Computed values

compound & space group & case & functional & remark & result \\
\hline
c-silicon & - & gallium-sulfur pair (Ga_Si–S_Si) & HSE06 & shallow levels aren't counted & highest charge state in which the defect is stable 1 e; minimum stable defect charge q 0 e \\
Rb2Ni(SeO4)2·6H2O & P21/c & (10-2) surface, ending in half a plane of H over half a plane of H and H & r2SCAN+U & - & μ_loc (topmost Ni atoms) 1.73 μB \\
palmierite-type strontium orthovanadate & - & (0001) facet, Sr termination above 3 O, from the bulk band edges & HSE06 & - & ionization energy 5.4 eV \\
MoZn6 & Fm-3m & neutral Mo vacancy, Mo-rich & r2SCAN & ends as Zn on Mo's site beside a vacancy of Zn & formation energy before relaxation 1.99 eV \\
ordered CdSe₀.₅S₀.₅ & P4̄m2, No. 115 & nitrogen atom occupying a selenium lattice site, Δμ at the growth limit of lowest defect ΔHf & r2SCAN+rVV10 with HSE06 band edges & further charges may be stable & formation energy (EF = Eg/2) 2.97 eV \\
Ru₂MgO₆ & P4₂/mnm, No. 136 & (1 0 0) facet, 2 O termination above O & r2SCAN & - & E_surf 1.2 J/m² \\
C2H3CuN4S & P21/c & (101) surface, ending in H (out of NH) over H (out of NH), C (out of CHS), HS (out of CHS), N (out of NH), CuCN, N, N (out of NH) and NH, from the bulk band edges & r2SCAN+rVV10 & - & ionization energy 4.4 eV \\
cubic zinc nitride & - & (1 0 0) facet, half a plane of Zn termination above half a plane of N, half a plane of N, half a plane of N, half a plane of Zn and 2 Zn, from the bulk band edges & HSE06 & - & ionization energy 4.4 eV \\
orthorhombic lanthanum tantalate & - & missing lanthanum atom & r2SCAN with HSE06 band edges & further charges may be stable; The perfect crystal gains by a distortion that a defect or a carrier set off in the larger supercell, so it is probably unstable at 0 K, and these numbers are for the undistorted form & (3+/2+) charge transition level above the VBM 0.45 eV; (3+/2+) charge transition level below the CBM 4.46 eV; (2+/2−) charge transition level above the VBM 1.45 eV; (2+/2−) charge transition level below the CBM 3.46 eV; (2−/3−) charge transition level above the VBM 1.49 eV; (2−/3−) charge transition level below the CBM 3.43 eV \\
double perovskite ReMgSr₂O₆ & - & (1 0 0) facet, O termination above O & r2SCAN & - & vertical relaxation of surface oxygen (negative towards the centre of the slab) -0.20 Å \\
RuSi₄P₄ & P1, No. 1 & missing phosphorus atom, on the 1a site, fractional coordinates 0.16, 0.02, 0.32 & r2SCAN with HSE06 band edges & - & (2−/3−) charge transition level above the VBM 1.91 eV; (2−/3−) charge transition level below the CBM 0.34 eV \\
CoAgTe₄ & C2/m, No. 12 & (2 0 1̄) facet, half a plane of Ag termination above Te & r2SCAN+rVV10 & - & mean in-plane tensile surface stress 1.0 N/m \\